Simulation summary

## antipolar orthorhombic HfO2 (space group Pbca) with substitutional tantalum at 12.5% of cation sites and charge-compensating vacancies at 3.12% of cation sites, zero pressure, one Hf27Ta4O64 SQS
HSE06 on r2SCAN+rVV10 geometries results
remark: not checked against measurements
top of the occupied states relative to that of the polar Pca2_1 phase, anion-aligned: -0.02 eV
conduction-band-minimum shift from the polar Pca21 phase's value, anion-aligned: -0.11 eV

## tungsten atom replacing hafnium in a free-standing 1T-HfSe2 monolayer
rev-vdW-DF2 results
remark: such values missed their lab check
double donor level (2+/+) above Ev: -0.37 eV
double donor level (2+/+) below Ec: 0.94 eV
(+2/+1) transition level referenced to vacuum: -6.06 eV
donor level (+/0) above Ev: 0.01 eV
donor level (+/0) below Ec: 0.56 eV
(+1/0) transition level referenced to vacuum: -5.68 eV

## decomposition of adsorbed CCO to adsorbed CO and adsorbed atomic carbon on the Ru(10-15) surface
harmonic transition-state theory on r2SCAN+rVV10//rev-vdW-DF2 results
remark: the same calculation in rev-vdW-DF2 missed its lab check on barriers
decadic logarithm of the forward rate coefficient in s⁻¹ at 200 °C: 7.4
decadic logarithm of the forward rate coefficient in s⁻¹ at 300 °C: 8.6
decadic logarithm of the forward rate coefficient in s⁻¹ at 400 °C: 9.4
300 °C reverse rate constant per site at unit coverages, log10(k/s⁻¹): 3.3

## NH3-facilitated water attack on cluster-modeled SiO2 (Si(OH)2F-OSiH3) with Si-O bond rupture in an aqueous medium, 3 additional explicit water molecules, 1 M etchant, associative mechanism
ωB97M-V/SMD//B3LYP-D4 results
remark: this method missed its lab check
activation free energy at 25 °C (largest rise from the reactants or any earlier minimum): 45.1 kJ/mol
base-10 logarithm of the per-bond Eyring rate in s⁻¹ at 25 °C and an etchant concentration of 1 mol L⁻¹: 4.9
per-bond log_10(k_TST/L mol⁻¹ s⁻¹) at 25 °C in the dilute limit: 4.9

## amorphous InGaZnO4 of low density (4.75 g/cm³), Zn atom (bonded to 4 O; 2.56 Å from the defect) at interstitial H (charge -1; as a hydroxyl; nearest metals Zn at 2.6 Å, In at 2.8 Å, In at 2.8 Å, Zn at 2.9 Å and Zn at 3.1 Å)
LAK on r2SCAN geometries results
remark: such values missed their lab check; a learned potential made the glass; it may ionize in a larger cell; metals trap two of the electrons, and in HSE06 such forms are almost never as stable as charge +1
zinc-67 quadrupolar coupling C_Q: -16.6 MHz

## 4H-SiC (P63mc) with Sb on 1.56% of the Si sites (7.6×10²⁰ cm⁻³), periodic array of neutral dopants, site beside 4 C (hexagonal), at the undoped r2SCAN lattice, site symmetry 3m, no spin-orbit coupling
HSE06 on r2SCAN geometries results
remark: this method missed its lab check; another form is close in energy, and other methods may prefer it
EF relative to the VB edge: 3.374 eV
electron optical effective mass: 0.412 mₑ
unscreened plasma frequency: 1.59 eV

## the reaction SiBr3CH3* → SiBr3* + CH3* on W(110)
optB88-vdW//rev-vdW-DF2 results
remark: not checked against measurements
reaction energy with each species adsorbed separately: -1.58 eV

## amorphous multicomponent oxide with In, Ga and Zn cations in a mole ratio of 3:1:1, metal with a share of the trapped electrons at interstitial H (charge -1; with two electrons trapped on metals)
HSE06 on r2SCAN geometries results
remark: such values missed their lab check, which had only other elements; a learned potential made the glass; most sites may ionize in a larger cell; most sites include a lasting rearrangement of the glass; most sites are probably less stable than at charge +1
mean absolute nuclear quadrupole coupling constant C_Q of indium-115 across the 5 sites with 5 bonded oxygen neighbours: 192 MHz

## gas-phase ion-pair formation e⁻ + Zn(allyl) → Zn⁺ + allyl⁻ + e⁻
B2GP-PLYP-D3(BJ)//ωB97X-D3(BJ) results
remark: not checked against measurements
0 K thermochemical threshold energy: 8.91 eV

## reaction Mo((CH3)3CN)Cl* → Mo((CH3)3CN)* + Cl* on Mo(110)
rev-vdW-DF2 results
Mo-Cl bond length in the transition state (breaking bond): 3.44 Å
magnitude of the TS imaginary frequency with the slab atoms held fixed: 55 cm⁻¹
net Bader charge of the adsorbate at the transition state: -1.28 e
ZPE correction to Ea,fwd: -0.02 eV

## gaseous SiH3(NEt2)
PBE0-D3(BJ) results
permanent dipole moment: 1.19 D
HOMO level: -6.34 eV
computed HOMO/LUMO gap, ΔEH-L: 6.12 eV
ZPE: 431.2 kJ/mol
absolute entropy at 298 K (standard state): 389 J/(mol K)
wavenumber of the strongest IR-active mode in the harmonic approximation: 972 cm⁻¹

## 4-monolayer WSe2 film with an AbA BaB AcA CaC layer arrangement, stacking listed bottom to top, anions in uppercase
DFT (LDA) results
remark: not checked against measurements; the LDA lacks long-range dispersion
interlayer binding energy per unit area per interface: 13.11 meV/Å²